Computed values

Within r2SCAN meta-GGA, the (211) W₃B₂ surface (P4/mbm) is found to have a work function φ of 4.59 eV. the (010) Al₅NiFe surface (Amm2) (no spin) was studied in r2SCAN meta-GGA, where its work function φ equals 4.33 eV. Within r2SCAN+rVV10, the (111) surface of La2Al2Ge3 (C2/m) is found to have a work function φ of 2.93 eV. Within r2SCAN meta-GGA, the (061) In₅Mg₇ surface (Cmmm) is found to have a work function φ of 3.77 eV. Within r2SCAN+rVV10, the (10-11) surface of CaNi3 (R-3m) is found to have a work function φ of 2.96 eV. Within r2SCAN meta-GGA, the (110) Al₄Zn₂Na surface (Cmmm) is found to have a work function φ of 3.30 eV. Within r2SCAN meta-GGA, the (0001) Sc₂NaS₃ surface (P6₃/mmc) is found to have a work function φ of 1.58 eV. the (130) Bi₂Ca₃O surface (Cmcm) was studied in r2SCAN+rVV10, where its work function φ equals 3.83 eV. Within r2SCAN meta-GGA, the (210) Ga₆AgNa surface (P4/mmm) is found to have a work function φ of 4.05 eV. Within r2SCAN meta-GGA, the (11-24) Ti₆O surface (P-31c) is found to have a work function φ of 3.49 eV. the (210) MgTh surface (Pm-3m) was studied in r2SCAN meta-GGA, where its work function φ equals 3.37 eV. The (111) surface of Fe5B2 (C2/c) was studied in r2SCAN meta-GGA, where its work function φ equals 4.01 eV. the (201) V₂Ti₂C₃ surface (C2/m) was studied in r2SCAN meta-GGA, where its work function φ equals 3.68 eV. The (21-30) surface of HfZr2 (P6/mmm) was studied in r2SCAN meta-GGA, where its work function φ equals 3.79 eV. the (11-26) Co₉Zr₂Th surface (R-3m) was studied in r2SCAN meta-GGA, where its work function φ equals 3.76 eV. the (201) Ni₂Hf₂Si₃ surface (C2/m) (no spin) was studied in r2SCAN meta-GGA, where its work function φ equals 4.52 eV.